Crystal, System, Theory, Remark, Lowest principal static dielectric constant, Intermediate principal value of the static permittivity tensor, Static dielectric constant εs (largest principal component)
rutile TiO2 with 2 Y for Ti and 2 interstitial H in 8 formula units, "lowest arrangement found, stress-free, space group Ima2, the ideal rutile cell's axes a ≤ b, single domain at 0 K and fixed strain", GGA-PBEsol, the same calculation in r2SCAN+rVV10 missed its lab check; undoped rutile TiO2 comes out much too soft, 23.8, 60.2, 62.6
Ruddlesden-Popper Ba2TiO4, "(001) film at 0% biaxial strain, space group I4/mmm, the ideal Ruddlesden-Popper cell's axes a ≤ b, single domain at 0 K and fixed strain", DFT-LDA, the same calculation in r2SCAN+rVV10 missed its lab check; functionals disagree on whether it's polar, 19.8, 333, 333
a (111) superlattice of perovskite SrTiO3 and SrHfO3, "3 and 1 cation planes in turn, stress-free, space group P-1, pseudocubic axes a ≤ b ≤ c, single domain at 0 K and fixed strain", GGA-PBEsol, the same calculation in r2SCAN+rVV10 missed its lab check; omits the quantum motion that keeps real SrTiO3 non-polar, 134, 281, 600
anatase TiO2 co-doped with 1 Pb and 2 Ta on Ti sites per 8 formula units, "lowest-energy configuration found, relaxed to zero stress, space group P2, parent anatase axes with a ≤ b, single domain at 0 K and constant strain", r2SCAN+rVV10 with PBEsol's Born charges and ε∞, this method missed its lab check; functionals disagree on how polar it is, 22.6, 36.8, 45.1
16-formula-unit anatase TiO2 cell containing 2 La_Ti and 1 oxygen vacancy (V_O), "lowest-energy configuration found, relaxed to zero stress, space group P1, parent anatase axes with a ≤ b, single domain at 0 K and constant strain", GGA-PBEsol, "the same calculation in r2SCAN+rVV10 missed its lab check; the anatase cell is partly reconstructed; functionals give different space groups; the cell is polar, so this may be a frozen ferroelectric's response", 26.0, 43.0, 65.1
perovskite phase of SrHfO3, "single-domain (001) film, 0% biaxial epitaxial strain, Pnma, apc ≤ bpc, at 0 K and constant strain", GGA-PBEsol, not checked against measurements, 27.6, 30.9, 32.0
rutile TiO2, "(111) layer locked in plane to the IrO2 lattice, single-domain monoclinic Cm, parent rutile cell with b ≥ a, all lattice vectors held fixed, 0 K", GGA-PBEsol, "the same calculation in r2SCAN+rVV10 missed its lab check; a very soft mode makes the permittivity uncertain normal to the film; functionals disagree on whether it's polar; the cell is polar, so this may be a frozen ferroelectric's response; its symmetry isn't settled; undoped rutile TiO2 comes out much too soft", 83.6, 160, 1430
perovskite phase of PbTiO3, "(001) film coherently strained by -1% in plane, P4mm, pseudocubic frame with a ≤ b, monodomain at 0 K and fixed strain", DFT-LDA, "the same calculation in r2SCAN+rVV10 missed its lab check; functionals disagree over twofold along one direction; functionals give different space groups; the cell is polar, so this may be a frozen ferroelectric's response", 35.5, 319, 319